Calculated properties

When neutral V_Ga in hexagonal AgCuGa2O4 [P-6m2] (32 atoms per supercell) is calculated with r²SCAN, the total spin magnetic moment of the cell is 3 Bohr magnetons and the largest single-site spin moment (m_max) is 0.296 Bohr magnetons.

When the (11-20) surface of NiCuAl [P3m1] (6.7 Å film) is calculated with PBEsol, the density of states within about 0.2 eV of the Fermi energy is 0.642 states/eV per atom.

We ran r2SCAN+rVV10 on Ga_Co (4-fold site) in tetragonal Co3S4 (cobalt(II,III) sulfide) [I4_1/amd] (1/12 substitution) and found that its density of states within about 0.4 eV of the Fermi energy is 0.290 states/eV per atom, its spin polarization near the Fermi level is -48.90 %, its total spin magnetic moment of the cell is 8.05 Bohr magnetons and its largest single-site spin moment (m_max) is 2.134 Bohr magnetons.

When a (11-20)-oriented rhombohedral KO3Br surface [R3m] (12.1 Å thick) is calculated with SCAN (remark: doubtful: it includes the strain energy of another functional's geometry), the E_surf is 0.21 J m-2.

We ran HSE06@PBE on neutral Cd_Zn in tetragonal CdMgZn2Se4 [P-42m] (32 atoms per supercell) and found that its calculated largest energy gap near the Fermi level is 2.088 eV and its calculated E_LUMO − E_HOMO is 2.088 eV.

We ran PBE on As_S in rhombohedral Na3AuS2 [R-3c] (25% As substitution) and found that its total spin magnetic moment of the cell is 1 Bohr magnetons and its largest single-site spin moment (m_max) is 0.766 Bohr magnetons.

We ran PBEsol on a (110)-oriented orthorhombic Fe2CoNi surface [Pmmm] (8.1 Å thick) and found that its density of states within about 0.2 eV of the Fermi energy is 1.101 states/eV per atom, its spin polarization near the Fermi level is -57.59 % and its largest single-site spin moment (m_max) is 2.721 Bohr magnetons.

We ran HSE06@PBE on NaLiNb2O6 [R3] and found that its calculated band gap Eg is 5.07 eV.

We ran HSE06@PBE on a sheet of HfSnMoS6 and found that its calculated band gap Eg is 0.46 eV.

We ran r²SCAN on a neutral O vacancy (site 1 of 2) in MgZnO2 [Pmc21] (32-atom cell) and found that its mean radial shift ⟨Δr⟩ of the defect's first neighbours (negative if inward) is -0.088 Å and its largest displacement magnitude among host-lattice atoms is 0.263 Å.

When triclinic CsCrAsPTe7 [P1] is calculated with SCAN, the calculated band gap Eg is 0.40 eV.

We ran PBE on the (001) surface of Ni3In2Sb2 [C2/m] (10.3 Å film) and found that its density of states within about 0.2 eV of the Fermi energy is 0.643 states/eV per atom.

When the (100) face of tetragonal GaBi (gallium bismide) [P4/nmm] (4.7 Å thick) is calculated with BLYP, the WF is 3.82 eV.

When monoclinic SnSi3 [Cm] is calculated with RPBE, the volume per atom is 24.6 Å³/atom.

We ran PBE on a (10-10)-oriented 4H-carborundum surface (hydrogen-terminated film, 5.4 Å thick) and found that its VBM depth below vacuum is 5.11 eV.

We ran PBEsol+D3 on a (001)-oriented tetragonal SnGeO4 surface [I4_1/a] (5.5 Å thick) and found that its VBM depth below vacuum is 7.63 eV.